Simulation summary

bilayer of GaSe-type GaInTe2 (Te-In-Ga-Te from the bottom) on GaSe-type GaInTe2 (Te-Ga-In-Te from the bottom) in AbbA CbbC stacking, sites lettered from the bottom, anions in capitals by rev-vdW-DF2 (remark: not checked against measurements; sensitive to the choice of valence shells) → stacking energy relative to AbbA BaaB -2.82 meV per unit cell, interlayer separation measured between the facing planes of atoms 3.245 Å
gallium zinc oxide (amorphous, 1 Ga per 1 Zn), Ga atom (bonded to 4 O; to 5 O without the defect; 2.75 Å from the defect) at interstitial H (charge -1; as a hydroxyl; nearest metals Ga at 2.5 Å, Zn at 2.6 Å, Zn at 2.7 Å, Ga at 2.7 Å and Ga at 3.6 Å) by HSE06 on r²SCAN geometries (remark: such values missed their lab check; a learned potential made the glass; metals trap two of the electrons; includes a lasting rearrangement of the glass) → C_Q(⁷¹Ga) -4.8 MHz
initially bare Nb(110), after adsorbing 13.0 Br per nm², 0.92 nm² cell by r²SCAN+rVV10 (remark: a rebuilt layer, which a real surface needn't reach) → mean Bader charge of lifted surface Nb bonded to 4 Br from the added atoms, before modification -0.10 e, post-modification mean Bader charge, lifted surface Nb bonded to 4 added Br 1.66 e
alpha-Al2O3 in R-3c, (Ge(Al)–Hf(Al)) defect complex, charge +1, spin 1/2, about C3 symmetry, nucleus: Al with 6 O at 1.83 to 2.05 Å, 2.92 Å from the atom with the most spin, mean of 3 alike by hybrid DFT (HSE06) (remark: this charge is never the stable one; the isotropic part lacks core polarization) → isotropic hyperfine parameter a for ²⁷Al -4.19 MHz, ²⁷Al dipolar hyperfine coupling b (A∥ = a_iso + 2b) 0.48 MHz
solution-phase reaction CH3C(O)OOH + SiH2(NH2)2 → CH3COOH + SiH(OH)(NH2)2 (solvent: water), undissociated molecules at 1 mol/L in pure water, no explicit solvent by PBE0-D3(BJ)/SMD//B3LYP-D4 (remark: checked against only a few measurements) → Gibbs free energy of reaction at 25 °C -440.6 kJ/mol
beta-Ga2O3 in C2/m, Li on Ga's site, charge -2, at a 6-fold site of Ga, Cs symmetry, atom: the defect's Li, with 6 O as neighbours by RPBE at r²SCAN's lattice → Einstein wavenumber ν̃_E in the stiffest direction with the remaining atoms held fixed 450 cm⁻¹
monoclinic HfO2 in P21/c, F on O's site next to Sc on Hf's site, charge -1, spin 1/2, on the O site with 3 Hf at a mean 2.08 Å, about C1 symmetry, nucleus: Hf with 7 O at 2.07 to 2.24 Å, 3.22 Å from the atom with the most spin by PBEsol on HSE06 geometries → atomic spin population (Voronoi partitioning) 0.137 electrons
α-quartz GeO2, Al(Ge), charge +1, spin 1, about C2 symmetry, nucleus: Ge with 4 O at 1.72 to 1.75 Å, 3.76 Å from the atom with the most spin, mean of 2 alike by DD-PBE0 on HSE06 geometries → germanium-73 quadrupole coupling constant (QCC) 12.0 MHz, atomic spin population (Voronoi partitioning) 0.000 electrons
hydroxylated rutile-phase SnO2(110) with 4.7 on-top OH and 4.7 bridging OH per square nanometre, surface O atom (bonded to 3 Sn, and to Zn of the adsorbate; 2.1 Å below the adsorbate-free surface's top heavy atom) beside the adsorbed product of the step O-H* + O-ZnEt* → (O)2Zn* + C2H6 (earlier: ZnEt2 binds at O-H and loses Et as C2H6), coverage 0.78 per nm² by PBEsol ΔSCF on r²SCAN+rVV10 geometries (remark: its lab check passed, but had no case like this; the product may have lower forms) → O 1s core-level binding energy (CLBE, from the surface's pre-adsorption vacuum level, aligned to one measured peak) 536.09 eV, O 1s relative binding energy (substrate line set to zero) 0.15 eV
reaction Ru(C2H5)Cp(CO)2* + O* → Ru(C2H5)(CO)2* + cyclo[CH(O)CHCHCHCH]* on Ru(0001) precovered with 7.5 O per nm², 1.59 nm² cell by harmonic transition-state theory on rev-vdW-DF2 (remark: this method missed its lab check on clean surfaces' barriers; an adsorbed state may be short-lived; the barrier may be far too high, as the path may not begin at the reactant's lowest pose; the barrier may be too low, as DFT didn't follow the whole path; DFT didn't follow the whole path; may be too fast, as any rise to the separated fragments isn't counted) → log10(kf/s⁻¹) at 200 °C, per site at unit coverages -17.4, log10(kf/s⁻¹) at 300 °C, per site at unit coverages -11.9, log10(kf/s⁻¹) at 400 °C, per site at unit coverages -7.9
α-cristobalite SiO2(101) with a single-silanol density of 4.9 nm⁻², band of the torsion of OH bonded to Hf (the lower in wavenumber of 2 such; one mode per cell) at the reacting site after the step O-Hf(C5H5)(NMe2)(OH)* + H2O → O-Hf(C5H5)(OH)2* + HNMe2 (earlier: HfCp(NMe2)3 binds at O-H and loses NMe2 as HNMe2, then H2O replaces the grafted group's NMe2 with OH, releasing HNMe2), 1.6 nm² cell by DFT-PBEsol (remark: such values missed their lab check in r2SCAN+rVV10; the product may have lower forms; less sure, as it couples to atoms that were held) → ν̃_harm 517 cm⁻¹
Ir(111), with a quarter layer of O in fcc hollows (2×2), band of the C-C stretch of CH bonded to two C and Ru (the lower in wavenumber of 2 such; 2 modes per cell) at the reacting site after the step RuCp2 → C10H9Ru* + H* (RuCp2 dissociates at a C-H bond of a ring), 1.0 nm² cell by r²SCAN+rVV10 (remark: such values missed their lab check in r2SCAN+rVV10; the product may have lower forms) → harmonic freq. (intensity-weighted avg.) 1133 cm⁻¹, harmonic vibrational frequency upon H-to-D isotopic substitution 1081 cm⁻¹
H interstitial in low-density amorphous InGaZnO4 (5.24 g/cm³), 168-atom sample no. 2 by r²SCAN + transition-state theory (remark: a learned potential made the glass; the activation energy is too high, to judge by measurements) → lg(D / cm² s⁻¹) at 100 °C for q = +1 -14.2, lg(D / cm² s⁻¹) at 200 °C for q = +1 -11.8, lg(D / cm² s⁻¹) at 300 °C for q = +1 -10.3, lg(D / cm² s⁻¹) at 400 °C for q = +1 -9.2
Ag5 cluster adsorbed on monolayer MoSe2, lowest form found, unreacted with the surface by r²SCAN+rVV10 (remark: this method missed its lab check; the program warned about an electronic state) → cluster binding energy per atom vs. separated adatoms on the surface (positive = bound) 0.96 eV, reaction energy for cluster(N) → cluster(N−1) + isolated adatom, all adsorbed 1.32 eV, energy per atom relative to the bulk metal 1.37 eV, per-atom atomisation energy of the adsorbed cluster into gas-phase atoms, leaving the clean slab 1.80 eV, energy cost of dividing into two surface-bound clusters with 3 and 2 atoms 1.60 eV
wurtzite GaN, (As(N)–Ca(Ga)) defect complex, charge +2, spin 1/2, about C1 symmetry, nucleus: Ca with 6 N at 2.17 to 2.65 Å and 2 Ga at 2.55 to 2.66 Å, part of the defect, 2.76 Å from the atom with the most spin by DD-PBE0 on HSE06 geometries → CQ(⁴³Ca) 3.33 MHz, atomic spin population (Voronoi partitioning) 0.019 electrons
zinc-blende GaAs in F-43m, Na on Ga's site, charge -1, spin 1/2, about C3v symmetry, nucleus: Na with 4 As at 2.65 to 2.68 Å, part of the defect, 2.68 Å from the atom with the most spin by PBEsol on HSE06 geometries → ²³Na quadrupolar coupling constant CQ 0.32 MHz, atomic spin population (Voronoi partitioning) 0.051 electrons
InGaZnO4 (R3m) with Hf on 4% of the In sites (4.9×10²⁰ cm⁻³), crystal with Ga and Zn in separate layers, periodic array of neutral dopants, at the undoped r2SCAN lattice, site symmetry 3m, no spin-orbit coupling by DFT (r2SCAN) (remark: the same calculation in HSE06 missed its lab check; another form is close in energy, and other methods may prefer it) → BM shift (undoped host, RBA, same electron density n) 0.794 eV, optical effective mass m*_opt from rigidly filling the undoped host's conduction band with as many electrons 0.354 m₀, bare plasma energy for the same number of electrons in the rigid bands of the undoped host 1.38 eV
Si3N4 on the polar faces of GaN, N atom (bonded to 4 Si at 1.77 to 1.96 Å; 3.4 Å from the defect's centre; 3.6 Å into the amorphous Si3N4 from the interface at the Ga face (0001) of GaN) at an N vacancy (charge +3; 5.3 Å into the amorphous Si3N4 from the interface at the N face (000-1) of GaN) in a stack by r²SCAN ΔSCF on HSE06 geometries (remark: atoms' shifts narrowly missed their lab check; one small model of the interface; includes a wider rearrangement of the stack; includes this model's interface dipole) → EB(N 1s) − ⟨EB⟩(N 1s inside defect-free GaN) 2.28 eV
6-atom Mg cluster on Si(100)-(2×1):H with one H on each dimer atom, lowest form found, unreacted with the surface by DFT-PBEsol (remark: the same calculation in r2SCAN+rVV10 missed its lab check; includes a change of depth between the clusters; a larger cell may hold a lower, longer shape; rests on an intact structure that is metastable against reacting with the surface) → energy cost of dividing into two surface-bound clusters with 4 and 2 atoms -0.11 eV, energy cost of dividing into two surface-bound clusters with 3 and 3 atoms 0.07 eV
cubic Mo3Si in Pm-3n, niobium diffusion via vacancies, on Mo's site, paired with a vacancy of Mo by optB86b-vdW on r²SCAN geometries (remark: the same calculation in r2SCAN missed its lab check) → activation energy of diffusion at a fixed vacancy concentration 3.07 eV
regular near-interface Hf-O bond for (100)-oriented orthorhombic Hf0.5Zr0.5O2 on amorphous SiO2, 0.2 Å into the orthorhombic Hf0.5Zr0.5O2 from interface 1, total charge 0, reaction: among the atoms of Hf-O + HF, a step that breaks Zr-O, Hf-O, Hf-O, Hf-O, Si-O and F-H and forms Zr-O, Hf-O, Hf-O, Si-F and O-H by RPBE (remark: one path at one site in one model; an end point may not be fully relaxed; the path dips below its end; not checked against measurements) → energy change of the reaction (products minus reactants) -0.43 eV
(Zn, Ti)-codoped w-Al0.67Sc0.33N with Zn on 2.08% and Ti on 2.08% of cation sites, stress-free, one quasi-random Al30Sc16TiZnN48 cell, lowest unconstrained path found for polarization reversal in 48 formula units by r²SCAN+rVV10 → V‡ per cation site 21.92 Å³, c/a ratio at the transition state 1.251, calculated bandgap energy (at the transition state) 1.86 eV
(CH3)2NNH2* → N(CH3)2* + NH2* on NH-precovered Mo(110) (10.7 NH/nm²), 1.12 nm² cell by RPBE//rev-vdW-DF2 (remark: any barrier to entering the layer is left out; further bonds break past the saddle) → transition-state energy relative to the gas-phase reactant 1.21 eV
adsorbed acacH on Rh(100), Hacac: acetylacetone (enol) by rev-vdW-DF2 (remark: this method missed its lab check on binding energies) → harmonic free energy of adsorption at 10 Pa and 200 °C -0.65 eV, harmonic free energy of adsorption at 10 Pa and 300 °C -0.33 eV, harmonic free energy of adsorption at 10 Pa and 400 °C -0.02 eV